{"compound": "TaAu", "space_group": "P4/nmm", "method": "r²SCAN", "density [g/cm³]": 17.89, "energy above competing phases [meV/atom]": 57, "cohesive energy [eV/atom]": 5.78, "states at Fermi level [per eV per atom]": 0.74}
{"compound": "Rb₃KBa₂Cu₂", "space_group": "P3̄m1", "method": "r²SCAN", "bulk modulus [GPa]": 7}
{"compound": "CsMo₃Te₃", "space_group": "P6₃/m", "method": "r²SCAN", "magnetic moment [μB per atom]": 0.00}
{"compound": "CaPbTi₂O₆", "space_group": "Pmn2₁", "method": "r²SCANh", "electronic permittivity": 5.89, "lowest optical vibration at Γ [cm⁻¹]": 36, "highest vibration at Γ, with the longitudinal shift [cm⁻¹]": 827}
{"compound": "ZnGa₂GeN₄", "space_group": "I4̄2m", "system": "temperature: 300", "method": "HSE", "lattice thermal conductivity along c at 300 K by the Boltzmann equation in HSE06 [W/(m K)]": 92.79, "rise in the lattice thermal conductivity in HSE06 at 300 K with one isotope of each element [%]": 11.1}
{"compound": "Ni2AsSe", "space_group": "P-6m2", "method": "r²SCAN", "calculated band gap [eV]": 0.00}
{"compound": "MoReSi₂", "space_group": "P2₁", "system": "(210) surface", "method": "r²SCAN", "surface energy [J/m²]": 2.52}
{"compound": "ZnMoO4", "space_group": "P-1", "system": "(001) surface", "method": "r²SCAN", "surface energy [J/m²]": 0.37}
{"compound": "NaGaO₂", "space_group": "Pna2₁", "method": "r²SCAN", "magnetic moment [μB per atom]": 0.00}
{"compound": "ordered In₀.₂Al₀.₈As", "space_group": "I4̄m2", "method": "r²SCAN+rVV10", "density [g/cm³]": 4.18, "energy above competing phases [meV/atom]": 9, "cohesive energy [eV/atom]": 3.84}
{"compound": "CsTl4InAl4Ge5O20", "space_group": "P-4", "method": "HSE", "electronic permittivity": 2.73, "lowest optical vibration at Γ [cm⁻¹]": 20, "highest vibration at Γ, with the longitudinal shift [cm⁻¹]": 963}
{"compound": "CaY₅P₂S₄", "space_group": "C2/m", "method": "r²SCAN", "magnetic moment [μB per atom]": 0.00}
{"compound": "beta-MnTe₂O₅", "method": "r²SCAN+U", "magnetic moment [μB per atom]": 0.00}
{"compound": "Cs2SnP2", "space_group": "Ibam", "method": "DD-r²SCANH with spin-orbit coupling", "excess of the least direct gap over the band gap by DD-r2SCANH [eV]": 0.31}
{"compound": "Ta₇Mo₂Ga₃", "space_group": "P4₂/mmc", "method": "r²SCAN", "magnetic moment [μB per atom]": 0.00}
{"compound": "Zn₂ZrMo₄N₈", "space_group": "P2/m", "method": "r²SCAN", "magnetic moment [μB per atom]": 0.00}
{"compound": "MgMnTeO₆", "space_group": "P4₂nm", "method": "HSE", "largest atomic moment [μB]": 2.62, "magnetisation [T]": 0.38, "lead of parallel spins over the best other order [meV per magnetic atom]": 2}
{"compound": "PbTi₃O₇", "space_group": "Cm", "method": "HSE", "calculated least direct gap [eV]": 3.59, "calculated band gap with spin-orbit coupling [eV]": 3.49, "density [g/cm³]": 5.75, "energy above competing phases [meV/atom]": 67, "measured": "PbTi3O7 (monoclinic, P21/m): density 5790 kg/m³"}
{"compound": "KTlAl₂O₄", "space_group": "Pbca", "method": "r²SCAN", "magnetic moment [μB per atom]": 0.00}
{"compound": "Zr₂O₃", "space_group": "P4̄m2", "method": "r²SCAN", "formation energy [eV per atom]": -3.39}
{"compound": "KGa₃Al₂SnP₆", "space_group": "R3m", "system": "(112̄0) surface", "method": "r²SCAN", "work function [eV]": 4.65}
{"compound": "ordered CdSe₀.₇₅S₀.₂₅", "space_group": "Pmn2₁", "method": "HSE", "calculated least direct gap [eV]": 1.68}
{"compound": "PoS₂", "space_group": "R3̄m", "method": "r²SCAN+D4", "formation energy [eV per atom]": -0.07}
{"compound": "AgInGa₂As₂S₂", "space_group": "Pmc2₁", "method": "HSE", "magnetic moment [μB per atom]": 0.00}
{"compound": "Si₂₉C₃₁", "space_group": "Cm", "method": "r²SCAN", "bulk modulus [GPa]": 230}
{"compound": "Zr₂P₄O₁₃S", "space_group": "C2", "system": "(100) surface", "method": "r²SCAN+rVV10", "surface energy [J/m²]": 1.08}
{"compound": "NbMoO4", "space_group": "Pbcn", "method": "r²SCAN+DMFT at 600 K with no U on the anions, paramagnetic, from the conductivity under 0.5 eV", "remark": "as a metal, which may be false", "plasma energy of the conductivity under 0.5 eV by DMFT [eV]": 1.20}
{"compound": "Sc₇HfIr₁₆Al₈", "space_group": "Fm3̄m", "method": "r²SCAN", "volume [Å³ per atom]": 15.0}
{"compound": "ordered GeTe₀.₇₅Se₀.₂₅", "space_group": "R3m", "system": "temperature: 300", "method": "r²SCAN+rVV10", "lattice thermal conductivity in its best direction at 300 K by the Boltzmann equation in r2SCAN [W/(m K)]": 2.57, "mean lattice thermal conductivity with one isotope of each element at 300 K by the Boltzmann equation in r2SCAN [W/(m K)]": 2.14, "share of the heat-carrying phonons' scattering that is by four-phonon collisions at 300 K by the Boltzmann equation in r2SCAN [%]": 11.7, "free path beyond which half of the heat is carried at 300 K by the Boltzmann equation in r2SCAN [nm]": 9.8, "lattice thermal conductivity along a at 300 K by the Boltzmann equation in r2SCAN [W/(m K)]": 2.57, "lattice thermal conductivity along b at 300 K by the Boltzmann equation in r2SCAN [W/(m K)]": 2.57}
{"compound": "Sc2SiBSe", "space_group": "P63/mmc", "system": "(11-20) surface", "method": "r²SCAN", "work function [eV]": 3.85}
{"compound": "CaBi2O4", "space_group": "P-1", "system": "(001) surface", "method": "r²SCAN", "ionization energy [eV]": 4.76}
{"compound": "AgPdO₃", "space_group": "Cmmm", "method": "r²SCAN", "remark": "the magnetic order is undecided", "largest atomic moment [μB]": 0.20, "magnetisation [T]": 0.06, "size of the spin polarisation at Fermi level [%]": 18, "lead of parallel spins over the best other order [meV per magnetic atom]": 1.4}